Calculations on PtCs₂F₆ (Fm3̄m) with PET-MAD-S 1.6 (machine-learned potential) yield a volume of 20 Å³/atom.
Calculations on CaMg9Fe2 (P6/mmm) with PBEsol yield a volume of 21 Å³/atom.